MgAuSb in F-43m, cubic was studied in PET-OMAD-S (machine-learned potential), where its atomic volume equals 22.4 A^3/atom.
Within DFT-PBEsol, Ca<sub>2</sub>AsH in P4/nmm, tetragonal (remark: without LO-TO splitting) is found to have an ω<sub>max</sub>(Γ) of 1072 cm^-1.
RbCrS2O8 in P-3 (+3.6% shear strain between [0001] and [1-100]) was studied in MACE-MPA-0 (machine-learned potential), where its strain energy per atom equals 1.135 meV per atom and its shear stress τ equals 0.680 GPa.
Within DFT (LDA), BaSiP<sub>2</sub>O<sub>8</sub> in C2/m, monoclinic (remark: doubtful: it includes the strain energy of another functional's geometry) is found to have a formation enthalpy of -3.01 eV per atom.
CrAs<sub>2</sub>S<sub>4</sub> in P-1, triclinic was studied in DFT-r2SCAN (remark: doubtful: it includes the strain energy of another functional's geometry), where its formation enthalpy equals -0.25 eV per atom.
Cr<sub>2</sub>Ni<sub>2</sub>AgAu<sub>3</sub> in Fmmm, orthorhombic (using the Cr<sub>2</sub>Pd<sub>2</sub>AgAu<sub>3</sub> cell parameters) was studied in DFT (LDA), where its net magnetic moment μ equals 1.04 Bohr magnetons per atom.
Within DFT-PBEsol, Co<sub>4</sub>Al<sub>3</sub>Si in P4/mmm, tetragonal (external pressure of 2.5 GPa) is found to have an a-axis length of 2.784 angstrom, a length of lattice vector c of 11.26 angstrom, a density ρ of 6.560 g/cm³, an average nearest-neighbor distance of 2.396 angstrom, a minimum distance from Si to its nearest neighbors of 2.355 angstrom and a maximum distance from Si to its first-shell neighbors of 2.355 angstrom.
Within DFT-PBEsol, RbLiSe in P4/nmm, tetragonal (+2.4% strain applied along the [100] axis) is found to have a static k value of 8.7.
Within WC, Ca<sub>2</sub>Co<sub>2</sub>Cu in Immm, orthorhombic is found to have a D(E) averaged from about 0.2 eV below to about 0.2 eV above E<sub>F</sub> of 0.902 states/eV per atom, a spin polarization near the Fermi level of -41.78 % and a maximum site-projected spin moment of 1.006 Bohr magnetons.
Hf2NbGa2 in P4/mbm was studied in DFT-HSE06, where its min. optical phonon freq. at Γ (imag. as negative) equals 77.60 cm^-1.
Within DFT-HSE06, MnCoSn in Cmcm, orthorhombic (remark: doubtful: it relaxed to a cell whose proportions differ from the given one's by over 8%) is found to have a D(E) averaged from about 0.4 eV below to about 0.4 eV above E<sub>F</sub> of 0.322 states/eV per atom, a spin polarization near the Fermi level of -16.91 % and a maximum site-projected spin moment of 4.210 Bohr magnetons.
Within sX-LDA, LiLaTe2 in R-3m is found to have a theoretical E<sub>g</sub> of 1.03 eV.